Compound  Symmetry  Theory  Remark  Result
tetragonal Rb4ZrTe4 (221) surface  P4_2/nmc  r2SCAN  perhaps lowered by a distortion  surface energy 0.21 J/m^2
monoclinic Ca2RuGe2  C2/m  r2SCAN+rVV10  -  G-modulus 42 GPa; Young's modulus 105 GPa